DFT results

otherwise H-passivated Si(001)-(2×1) surface, band of the Ge-Cl stretch of Cl bonded to Ge (one mode per cell) at the reacting site after the step SiH3Cl(g) → SiH3* + Cl* (at the two atoms of one dimer (bare Ge and bare Ge)), 2.4 nm² supercell | rev-vdW-DF2 (remark: the product may have lower forms) | band position (harmonic approximation) 356 cm⁻¹